the reaction SiH2Cl* → SiHCl* + H* on Si-terminated Mo5Si3(110) by optB88-vdW//rev-vdW-DF2 (remark: the same calculation in rev-vdW-DF2 missed its lab check) => activation energy from the adsorbed reactant 0.76 eV
the reaction CH2N* → CH2* + N* on Ru(0001) by optB88-vdW//rev-vdW-DF2 (remark: the same calculation in rev-vdW-DF2 missed its lab check) => activation energy from the adsorbed reactant 1.45 eV
surface reaction Al(CH₃)F_ads → Al(CH₃)_ads + F_ads on RhAl(110), Al/Rh termination by r2SCAN+rVV10//rev-vdW-DF2 (remark: the same calculation in rev-vdW-DF2 missed its lab check) => activation energy from the adsorbed reactant 0.88 eV
splitting of C₂H₅* into co-products CH₃* and CH₂* on the (111) face of molybdenum by rev-vdW-DF2 (remark: this method missed its lab check) => activation energy from the adsorbed reactant 1.07 eV
the reaction CH3Cl* → CH3* + Cl* on Al-terminated γ-TiAl(110) by r2SCAN+rVV10//rev-vdW-DF2 (remark: the same calculation in rev-vdW-DF2 missed its lab check; the energy of spin polarization is rev-vdW-DF2's; the program warned about an electronic state; the slab's lower magnetic state isn't used) => activation energy from the adsorbed reactant 0.92 eV, E_TS relative to the gas-phase reactant 0.57 eV
reaction Ta(CH3NCH2)(N(CH3)2)4* → Ta(N(CH3)2)4* + CH3NCH2* on Si-terminated TaSi2(10-12) by rev-vdW-DF2 (remark: this method missed its lab check; an earlier saddle may be higher) => activation energy from the adsorbed reactant 1.03 eV
reaction Ru(acac)2(CO)2* → Ru(acac)(CO)2* + acac* on Ru/Si-terminated CsCl-type RuSi(110), acac: acetylacetonate by optB88-vdW//rev-vdW-DF2 (remark: the same calculation in rev-vdW-DF2 missed its lab check; DFT didn't follow the whole path) => activation energy from the adsorbed reactant 0.82 eV, E_TS relative to the gas-phase reactant -0.25 eV
decomposition of adsorbed SiN(C(CH₃)(NCH₃))(CH₃) to adsorbed Me-amd and an adsorbed silicon atom on Ir(111), Me-amd: N,N'-dimethylacetamidinate by rev-vdW-DF2 (remark: this method missed its lab check) => activation energy from the adsorbed reactant 0.10 eV
reaction Mo((CH3)3CN)2(N(CH3)2)2* → Mo((CH3)3CN)2(N(CH3)2)* + N(CH3)2* on Si-terminated tetragonal MoSi2(112) precovered with 15.7 Si per nm², slab cell with a surface area of 1.65 nm² by RPBE//rev-vdW-DF2 (remark: the surface itself rearranges; the layer rearranges into a lower form than its reference; the search may have missed a lower arrangement of the layer; the layer is metastable) => activation energy from the adsorbed reactant 0.41 eV, E_TS relative to the gas-phase reactant 0.04 eV
splitting of SiH₂OC(CH₃)(CHC(CH₃)(O))* on Co(0001) into co-product adsorbates acetylacetonate (acac*) and SiH₂*, acac: acetylacetonate by rev-vdW-DF2 (remark: this method missed its lab check; the saddle has no imaginary mode on a rigid slab; the barrier may be far too high, as the path may not begin at the reactant's lowest pose) => activation energy from the adsorbed reactant 0.75 eV
surface reaction CCCHCC_ads → CHCC_ads + C2_ads at the Al/Ni-terminated (110) surface of NiAl by rev-vdW-DF2 (remark: this method missed its lab check) => activation energy from the adsorbed reactant 1.71 eV
reaction CH₂CH(a) → C₂H₂(a) + H(a) on δ-Ni₂Si(100), Ni termination, b < a < c axis convention by r2SCAN+rVV10//rev-vdW-DF2 (remark: the same calculation in rev-vdW-DF2 missed its lab check) => activation energy from the adsorbed reactant 1.00 eV
CCHCHCCHC(a) → CCHCHC(a) + CHC(a) on iodine-precovered rhodium (111) at 3.0 I nm⁻², slab cell with a surface area of 1.01 nm² by RPBE//rev-vdW-DF2 => activation energy from the adsorbed reactant 1.81 eV, E_a,rev (from separately adsorbed products) 1.55 eV, change in apparent activation energy relative to the clean surface, both measured from the gas phase 0.76 eV
CH₃N(CH)CH₂CH(CH₃)O(a) → CH₃N(C)CH₂CH(CH₃)O(a) + H(a) on the Ni(111) facet by r2SCAN+rVV10//rev-vdW-DF2 (remark: the same calculation in rev-vdW-DF2 missed its lab check) => activation energy from the adsorbed reactant 0.13 eV
elementary step *WO(N(CH₃)₂) → *WO + *N(CH₃)₂ on the (110) surface of tungsten by optB88-vdW//rev-vdW-DF2 (remark: the same calculation in rev-vdW-DF2 missed its lab check) => activation energy from the adsorbed reactant 1.20 eV
surface reaction SiH₂Cl₂(a) → SiHCl₂(a) + H(a) on the Si termination of TiSi(210) (unit cell axes b < c < a) by rev-vdW-DF2 (remark: this method missed its lab check; it probably has a faster way to split) => activation energy from the adsorbed reactant 0.01 eV, E_TS relative to the gas-phase reactant -1.50 eV
reaction Ir(Me-amd)(CO)2* → Ir(CO)2* + Me-amd* on Si-terminated IrSi(011) (axes b < a < c), Me-amd: N,N'-dimethylacetamidinate by r2SCAN+rVV10//rev-vdW-DF2 (remark: the same calculation in rev-vdW-DF2 missed its lab check) => activation energy from the adsorbed reactant 0.24 eV, E_TS relative to the gas-phase reactant -3.90 eV
surface reaction AlHF_ads → AlH_ads + F_ads on CoAl(110), Al/Co termination by RPBE//rev-vdW-DF2 => activation energy from the adsorbed reactant 1.63 eV
decomposition of adsorbed Mo(NH)(CO) to adsorbed Mo(NH) and CO over the Mo/N-terminated (001) surface of β-Mo₂N by r2SCAN+rVV10//rev-vdW-DF2 (remark: the same calculation in rev-vdW-DF2 missed its lab check; an earlier saddle may be higher) => activation energy from the adsorbed reactant 0.79 eV
reaction AlH(CH3)2* → Al(CH3)2* + H* on Al-terminated θ-CuAl2(001) precovered with 6.8 CH3 per nm², slab cell with a surface area of 1.46 nm² by r2SCAN+rVV10//rev-vdW-DF2 (remark: the same calculation in rev-vdW-DF2 missed its lab check on clean surfaces' barriers; the surface itself rearranges; the layer rearranges into a higher form than its reference, and a lower one may exist; the barrier may be too high, as the path starts above the reactants' lowest state) => activation energy from the adsorbed reactant 0.68 eV, E_a,rev (from separately adsorbed products) 0.52 eV
surface reaction CH₃CH₂C_ads → CH₃CHC_ads + H_ads on TiN(100), N/Ti termination by RPBE//rev-vdW-DF2 => activation energy from the adsorbed reactant 0.93 eV
the reaction AlH2Cl* → AlHCl* + H* on Al/Ir-terminated IrAl(110) by optB88-vdW//rev-vdW-DF2 (remark: the same calculation in rev-vdW-DF2 missed its lab check; a bond is so stretched that an adsorbate may be little more than its pieces) => activation energy from the adsorbed reactant 0.12 eV
the reaction Ta(NH)I* → Ta(NH)* + I* on N-terminated ε-TaN(10-11) by RPBE//rev-vdW-DF2 => activation energy from the adsorbed reactant 0.53 eV
cleavage of chlorine from surface-bound Ti(CH₃)Cl₃, with Ti(CH₃)Cl₂ and Cl both staying adsorbed, on C54-TiSi₂(111) terminated by silicon by r2SCAN+rVV10//rev-vdW-DF2 (remark: the same calculation in rev-vdW-DF2 missed its lab check) => activation energy from the adsorbed reactant 0.80 eV, E_TS relative to the gas-phase reactant -0.29 eV